When the reactant complex of the gas-phase protolysis Ti(CH3O)3Br + CH3OH → Ti(CH3O)4 + HBr (singlet) is calculated with ωB97X-D3(BJ), the r_Ti–Br (bond cleaved in the reaction) is 2.48 Å, the Mayer bond order of the reaction's scissile Ti–Br bond is 0.81, the r_H–O (bond cleaved in the reaction) is 0.97 Å, the Mayer bond order of the reaction's scissile H–O bond is 0.93, the separation of the titanium and oxygen atoms between which the reaction forms a bond is 2.22 Å and the Mayer bond order (MBO) of the Ti–O bond created during the reaction is 0.34.